* the gas-phase dissociative electron attachment e⁻ + CF3CH2OCF2CHF2 → CHF2CF2OCH2 + CF3⁻, parent molecule: 1,1,2,2-tetrafluoroethyl 2,2,2-trifluoroethyl ether: ωB97M-V//ωB97X-D3(BJ) (remark: not checked against measurements) minimum energy thermochemically required for the reaction at 0 K 2.30 eV
* NiSi (Pnma, no. 62), one F atom captured by the Si monovacancy, F next to 3 Ni, including the vacancy's formation, F taken from F2 gas, removed Si referred to the pure element: r2SCAN (remark: not checked against measurements) E_sol (no ZPE) -0.21 eV, solution energy E_sol including zero-point energy -0.19 eV
* H2O(a) + O(a) → 2 OH(a) step on the NiAl(110) slab with both Al and Ni in the terminating layer: RPBE//rev-vdW-DF2 ΔE‡ from the separately adsorbed reactants 0.40 eV
* amorphous InGaZnO4 of low density (4.75 g/cm³), Zn atom (neighbours O at 1.84, 1.87 and 2.00 Å; nearest metal Zn at 2.93 Å), defect-free, quenched sample 8: HSE06 ΔSCF on r²SCAN geometries (remark: not checked against measurements; a learned potential made the glass) Zn 2p core-level shift (CLS) from the mean Zn binding energy in the pristine film 0.47 eV
* gas-phase reaction Ni(dmap)2 + NH3 → Ni(NH2)(dmap) + Hdmap, dmap: 1-dimethylamino-2-propoxo: transition-state theory on ωB97M-V (remark: not checked against measurements; the saddle lies below the separated products; unsure, as CCSD(T) disagrees; a ground state's spin is unsure; spin-contaminated; the products need a change of spin; the barrier from the reactants' complex may be much higher) log10(k_obs/s⁻¹) under pseudo-first-order conditions, 100 Pa co-reactant, 200 °C -5.4, log10(k_obs/s⁻¹) under pseudo-first-order conditions, 100 Pa co-reactant, 300 °C -4.0, log10(k_obs/s⁻¹) under pseudo-first-order conditions, 100 Pa co-reactant, 400 °C -3.0
* clean (-111) face of HfO2 in the monoclinic phase, F atom (bonded to C, and to Hf of the surface) of intact adsorbed CF4, coverage 0.76 per nm²: r²SCAN on r²SCAN+rVV10 geometries Bader charge on F in the ground state -0.67 e, Bader charge of F with the core hole (hole charge included) 0.05 e, gain in QTAIM electron population of the adsorbate due to the core hole (exaggerates the charge transfer) 0.07
* clean Si(001)-2×1, band of the Si-Si stretch of SiH3 bonded to Si (mixed with the motion of the slab's own bonds; one mode per cell) at the reacting site after the step SiH4(g) → SiH3* + H* (at the two atoms of one dimer (bare Si and bare Si)), 2.4 nm² cell: PBEsol (remark: not checked against measurements; the product may have lower forms) out-of-plane IR intensity per cell 0.2 km/mol
* antipolar orthorhombic (Pbca) HfO2 with Al on 6.25% of the cation sites and compensating vacancies on 1.56% of the O sites, clamped to the polar phase's (001) plane at +1% biaxial strain, in its own lowest orientation, one quasi-random Hf30Al2O63 cell: r²SCAN+rVV10 effective coordination number of Al 5.4, mean bond length around Al 1.956 Å, effective coordination number of Hf 6.7, mean bond length around Hf 2.133 Å, effective coordination number of O 3.4, mean bond length around O 2.119 Å
* Co–Nb pair (neutral atoms, isolated), lowest electronic state found, spin-unrestricted: scalar-relativistic PBE0 (remark: unlike r2SCAN's) net number of unpaired electrons at 1.1 Å 2, net number of unpaired electrons at 1.2 Å 2
* CH2N(ads) → HCN(ads) + H(ads) on Al-terminated θ-phase CuAl2(001): harmonic transition-state theory on optB88-vdW//rev-vdW-DF2 (remark: the same calculation in rev-vdW-DF2 missed its lab check on barriers; the surface itself rearranges) decadic logarithm of the forward rate coefficient in s⁻¹ at 200 °C 2.0, decadic logarithm of the forward rate coefficient in s⁻¹ at 300 °C 4.0, decadic logarithm of the forward rate coefficient in s⁻¹ at 400 °C 5.4, log10 of the site-normalized backward rate constant in s⁻¹ at unit coverages, 300 °C 9.1
* CHCHCHCO adsorbed on Ru(0001): optB88-vdW//rev-vdW-DF2 (remark: the same calculation in rev-vdW-DF2 missed its lab check) formation energy w.r.t. CH4(g) + H2O(g) + H2(g) 3.47 eV
* hydrogen-covered GaN(0001), reaction Al(CH3)3(g) + H* → Al(CH3)2* + CH4(g) (exchange with a surface group; the molecule's C atom bonds to the surface group's H atom, and the rest of the molecule stays on the surface) at a surface Ga atom, H on three top atoms in four, 1.05 nm² cell: r²SCAN+rVV10 (remark: other bonds change too) zero-point contribution to the forward activation energy, from the start of the path -0.04 eV, zero-point vibrational contribution to the energy of the activated complex, relative to the separated reactants 0.05 eV, ZPE correction to the reaction energy, separated reactants → separated products 0.15 eV
* wurtzite AlN (P6_3mc, no. 186), point defect N_i, charge +1, Cs symmetry, atom: the defect's N, with 1 N and 2 Al as neighbours: r2SCAN largest eigenvalue of the on-site force-constant matrix (all other atoms held fixed) 63.2 eV/Å², on-site IFC (intermediate axis, other atoms fixed) 19.9 eV/Å², smallest eigenvalue of the on-site force-constant matrix with all other atoms held fixed 3.85 eV/Å²
* amorphous In-Ga-Zn-O (In:Ga:Zn = 1:2:1), O atom (bonded to 2 Ga and 1 Zn; to 3 Ga and 1 Zn without the defect; 2.66 Å from the defect) at an O vacancy holding two H (charge 0; as two H on metals; the missing O was bonded to 1 In, 2 Ga and 1 Zn; nearest metals Ga at 1.8 Å, Ga at 2.1 Å, In at 2.1 Å, Zn at 2.6 Å and Zn at 3.6 Å): HSE06 on r²SCAN geometries (remark: such values missed their lab check; a learned potential made the glass) ¹⁷O NMR quadrupolar coupling parameter C_Q -4.81 MHz
* Mo (Im-3m, no. 229), migration of the Si_Mo–V_Mo pair, path: the lowest for long-range travel: PBEsol (remark: a rival form or path lies close; this method missed its lab check) migration volume ΔV_m = ∂E_m/∂P -0.4 Å³, strain derivative of the migration barrier for biaxial strain in the (110) plane (tensile positive), minimum over orientations -42 meV/%, strain derivative of the migration barrier for biaxial strain in the (110) plane (tensile positive), maximum over orientations 59 meV/%, (∂E_m/∂ε)_min over orientations, uniaxial stress along [100], tension positive -15 meV/%, (∂E_m/∂ε)_max over orientations, uniaxial stress along [100], tension positive 12 meV/%
* intermediate in the aqueous oxidation of the Ge-Si bond of GeH2-Si on an edge of a ten-atom cage cut from silicon and capped with H, as on a (100) face, with Si elsewhere (a cluster model of SiGe) by HO2⁻, 3 further explicit waters, etchant at 1 mol/L, multistep oxidation; at this point: with the bond whole: B3LYP-D4/C-PCM germanium–silicon separation along the bond to the leaving group 2.872 Å
* otherwise H-terminated 4H-SiC(0001) with bilayer steps, reaction BH2* → BH* + H* (decomposition of an adsorbed fragment; the group's H moves to a surface C atom that is two bonds from its site) at two neighbouring atoms of a step's edge (C-BH2 and bare C), 2.62 nm² cell: r²SCAN+rVV10 (remark: this method missed its lab check on barriers; other bonds change too) reverse barrier 1.50 eV
* amorphous In-Ga-Zn-O (In:Ga:Zn = 2:1:1), O atom (neighbours Ga at 1.92 Å (which has 3 O), In at 2.15 Å (5 O), In at 2.23 Å (6 O), In at 2.39 Å (6 O); 3.2 Å from the defect) at an O vacancy (charge 0; the missing O was bonded to 1 In, 1 Ga and 1 Zn; nearest metals Ga at 1.5 Å, In at 1.9 Å, Zn at 2.5 Å, Ga at 3.4 Å and Zn at 3.5 Å): HSE06 on r²SCAN geometries (remark: such values missed their lab check; a learned potential made the glass) ¹⁷O NMR quadrupolar coupling parameter C_Q 1.81 MHz, quadrupole asymmetry parameter η 0.52
* N-substituted t-phase ZrO2 (space group P42/nmc), 6.25% of anion sites N, 3.12% of O sites vacant for charge compensation, stress-free, Zr32O58N4 cell: HSE06 on r²SCAN+rVV10 geometries (remark: not checked against measurements; the polar phase is strongly distorted; a more distorted form of the stress-free polar phase is lower) energy of the highest filled state with respect to the polar Pca2_1 phase's, with the anions as the alignment reference -0.18 eV, CBM position referenced to the CBM of the polar Pca21 phase, using anion alignment 0.20 eV
* W(CO)6* on W(110): rev-vdW-DF2 change in zero-point vibrational energy (ZPVE) upon adsorption 0.02 eV, Bader net charge Q_ads -0.12 e, work function shift on adsorption at 1 adsorbate per 1.78 nm² -0.42 eV, upper end of the adsorbate's harmonic vibrational spectrum 2093 cm-1
* Ge–H bond oxidation in GeH(GeH3)2-H (germanium cluster model) by aqueous H2O2, 6 further explicit waters, etchant at 1 mol/L, one-step oxidation: LC-ωPBE-D3(BJ)/SMD//B3LYP-D4 (remark: this method missed its lab check; the change with temperature is unreliable; B3LYP-D4 and ωB97M-V disagree, so the saddle may be misplaced; ωB97M-V's barriers for Ge and SiGe are far above those from measured etch rates) base-10 logarithm of the per-bond Eyring rate in s⁻¹ at 80 °C and an etchant concentration of 1 mol L⁻¹ -15.3
* an O vacancy with added F near the interface of amorphous Al2O3 on amorphous In3GaZn2O8, 6.7 Å into the amorphous In3GaZn2O8 from interface 2: r2SCAN (remark: one site in one model; the defect moves or rebonds away from this site; a lower structure may be missing; not checked against measurements) detachment energy of fluorine as a free atom when the Fermi level lies at the valence band edge of amorphous In3GaZn2O8 2.41 eV, E_b(F) at E_F = midgap of a-In3GaZn2O8 (vs. free F atom, E_b > 0 means bound) 3.00 eV, F binding energy with E_F at the conduction band edge of a-In3GaZn2O8 (free-atom reference, positive = bound) 3.59 eV
* amorphous InZnO_x (In/Zn = 1/3), In atom (with a share of the trapped electrons; neighbours O at 2.12, 2.14, 2.27 and 2.38 Å; nearest metal Zn at 2.61 Å; 5.52 Å from the defect) at interstitial H (charge -1; as a hydroxyl; nearest metals In at 2.3 Å, Zn at 2.4 Å, Zn at 2.6 Å, In at 2.7 Å and Zn at 2.7 Å): r2SCAN (remark: not checked against measurements; a learned potential made the glass; it may ionize in a larger cell; metals trap two of the electrons, and in HSE06 such forms are almost never as stable as charge +1; without the cell's charged background, about 0.2 eV higher per unit of positive charge; with the core hole its sign may differ) In 1s binding energy shift in the initial-state approximation, relative to the In mean in the pristine film 0.09 eV, initial-state In 1s core-level binding energy shift relative to the same atom in the defect-free structure -0.10 eV
* monoclinic ZrO2 (P21/c), F on O's site next to interstitial H, charge 0, at a 3-fold site of O, C1 symmetry, local vibrational mode: the 2nd highest of 3: RPBE at r²SCAN's lattice harmonic vibrational frequency (72-site supercell, single k-point) 1302 cm-1